Calculated properties

K$_2$PbSnO$_3$ in R3m by PBE with spin-orbit coupling -> band gap with spin-orbit coupling in PBE 1.10 eV